formula	symmetry	functional	result
LiCuBe<sub>2</sub>	Fm-3m, cubic	linear response in PBEsol	total EPC strength 0.46
PbICl3	C2/m	DD-RSH-CAM with spin-orbit coupling	calculated DD-RSH-CAM minimum direct gap minus fundamental gap 0.02 eV
LiZn<sub>2</sub>O(BO<sub>3</sub>)	Pc, monoclinic	G0W0 from r2SCAN	minimum direct band gap E<sub>g</sub> (G0W0 on r2SCAN) 5.17 eV; energy of the minimum direct gap above E<sub>g</sub> in r²SCAN-based G₀W₀ 0.00 eV
CsSe	P6<sub>3</sub>/m, hexagonal	r2SCAN, for the best-conducting or the mean polarisation	photon energy at which the imaginary part of the interband dielectric function reaches 1 (highest-conductivity polarization or polarization average) 2.93 eV; lowest plasmon excitation energy (polarization-averaged or polarized along the best-conducting direction) 1.68 eV
Ti<sub>2</sub>V<sub>2</sub>AlC<sub>2</sub>N	P6<sub>3</sub>/mmc, hexagonal	r2SCAN meta-GGA	ΔH<sub>f</sub> -1.07 eV atom⁻¹
Li<sub>3</sub>Cu<sub>2</sub>SbO<sub>6</sub>	Fddd, orthorhombic	r2SCAN meta-GGA	ΔH<sub>f</sub> -1.56 eV atom⁻¹
Ca<sub>6</sub>Ga<sub>7</sub>Nb<sub>3</sub>O<sub>24</sub>	R-3c, rhombohedral	r2SCAN meta-GGA	density ρ 4.75 g/cm^3; ΔE vs. competing phases -30 meV atom⁻¹; cohesive energy per atom 5.77 eV atom⁻¹
M-Nb2O5	I4/mmm	r2SCAN meta-GGA	net magnetization 0.00 μB per atom